Simulation summary

phonons at Γ and the response to a field (r2SCAN+rVV10) gives SnP2 [P-421m, no. 113] (temperature: 900, bands: hse06, carriers: holes, doping: 19) an ε_static as supplied to AMSET of 16.4 and an effective polar phonon frequency in energy units of 31 meV.